compound	system	functional	remark	Ga 2p core-level binding energy shift relative to the Ga average in the defect-free film [eV]
InGaZnO4 (amorphous)	Ga atom (neighbours O at 1.92, 1.95, 1.98, 2.00 and 2.03 Å; H at 1.83 Å; nearest metal Zn at 2.85 Å; 1.83 Å from the defect) at interstitial H (charge -1; as H on metal; nearest metals Ga at 1.8 Å, In at 1.9 Å, Ga at 2.7 Å, Zn at 3.0 Å and In at 3.1 Å)	HSE06 ΔSCF on r²SCAN geometries	not checked against measurements; a learned potential made the glass; usually not the lowest form at this charge; without the cell's charged background, about 0.2 eV higher per unit of positive charge	-0.50